Simulation summary

At the GGA-PBEsol level, Al₂Ga₃InSb₆ (space group P31m) shows a maximum zone-centre vibrational frequency of the computational cell of 310.4 1/cm and a mixing enthalpy with respect to P3m1 InGaSb₂ and P3m1 AlGaSb₂ of -2.964 meV/atom.
At the GGA-PBEsol level, the (001) surface of C54 TiSi2 (space group Fddd) (10.6 Å film) shows a density of states N(E) averaged over approximately EF ± 0.2 eV of 0.563 states/eV per atom.
According to GGA-PBE, the (001) surface of rock-salt ScS (space group Fm-3m) (7.7 Å film) has a work function Φ of 2.84 eV.
At the LDA+SOC level, As substituting for Se (next to 2 Hf and 1 Ta) in HfZrTa2Se8 (space group P2/m) (12.5% As) shows a density of states N(E) averaged over approximately EF ± 0.4 eV of 0.372 states/eV per atom.
According to r²SCAN, hafnium replacing titanium (Hf_Ti) in ordered Zr₀.₅Ti₀.₅Si (space group Pmn2₁) (1 in every 8 substituted) has a density of states N(E) averaged over approximately EF ± 0.4 eV of 0.337 states/eV per atom.
According to LDA, the neutral phosphorus self-interstitial (Pᵢ) in skutterudite nickel triphosphide (Ni-rich environment, 32 atoms per supercell) (remark: doubtful: it includes the strain energy of another functional's geometry) has an E_form of 2.14 eV.
According to PBE+D3(BJ), S₃SeTaW (space group P3m1) has an a of 3.260 Å and a lattice constant c of 12.17 Å.
At the PET-OMat-S (machine-learned potential) level, Ge₂InS₅Sb (space group P3m1) (remark: doubtful: it includes the strain energy of another functional's geometry) shows a formation energy from the elements of -0.30 eV/atom.
At the GGA-PBE level, the (112̄0) surface plane of ordered Cd₀.₅Zn₀.₅S (space group R3m) (film thickness 8.0 Å) shows a surface energy σ of 0.32 J/m2.
According to r²SCAN, a two-dimensional (2D) nanosheet of Al₄S₂SeTe (remark: doubtful) has a CBM depth below vacuum of 3.80 eV.
At the HSE06@PBE level, the (001) surface plane of CsGaS₂-mC16 (film thickness 5.5 Å) shows a calculated band gap of 3.90 eV.
According to SevenNet-l3i5 (machine-learned potential), ordered Ta₀.₅Nb₀.₅C (space group P6̄m2) has a lowest ω_opt(Γ) (< 0 if imaginary) of 117.1 1/cm.